Computed values

| formula | space group | functional | density of electronic states g(E) within roughly 0.2 eV on either side of the Fermi level [states/eV per atom] |
|---|---|---|---|
| Zr3InC | No. 12 | HSE06 | 0.308 |